{"formula": "alpha-Al2O3", "sg": "R-3c", "case": "Cr on Al's site, charge -1, spin 2, about C1 symmetry, nucleus: O with 3 Al at 1.80 to 1.91 Å and 1 Cr at 2.02 Å, 2.02 Å from the atom with the most spin", "xc": "HSE06", "¹⁷O principal hyperfine coupling constant (smallest in magnitude) [MHz]": -3.66, "oxygen-17 hyperfine interaction tensor eigenvalue with the middle absolute value [MHz]": -4.20, "¹⁷O HFC principal value Aii (greatest in magnitude) [MHz]": -5.32, "core-polarisation term of the isotropic ¹⁷O HFCC [MHz]": 0.77}
{"formula": "CSi", "sg": "P6₃mc", "case": "Si-site B impurity at the basal 90° Shockley partial dislocation with C core, 4H polytype, Burgers vector 1/3⟨1-100⟩, line along ⟨11-20⟩, glide plane (0001), core structure: glide set, with the single-period reconstruction, one defect per 12.3 Å of line", "xc": "HSE06 on r2SCAN geometries", "remark": "the same calculation in r2SCAN missed its lab check in Si", "defect–dislocation binding energy for q = -1, positive for attraction [eV]": 0.52, "defect–dislocation binding energy for q = 0, positive for attraction [eV]": 1.65}